First-principles data

At the ωB97M-V/SMD//B3LYP-D4 level, the intermediate state in In-O bond cleavage by HF(aq) in In2O3 modeled as the cluster InCl2(H2O)-OIn(OH)2(H2O) (3 further explicit waters, etchant at 1 mol/L, a path on which the metal first binds the new group; at this point: with the bond whole and a new group other than water on the metal) shows a In-O Wiberg bond order (bond to the leaving group) of 0.37, an intrinsic atomic orbital charge on the central In of 1.35 e, an intrinsic atomic orbital charge on the leaving O of -0.91 e and a In-F Wiberg bond order (new bond) of 0.35.